First-principles data

Cu2 H1 (space group C2/m) (on the lattice of V2H) was studied in optB86b-vdW, where its mean density of states in a window of roughly ±0.2 eV centred on EF equals 0.186 states/eV per atom and its average electron speed at the Fermi level equals 8.630 10⁵ m/s.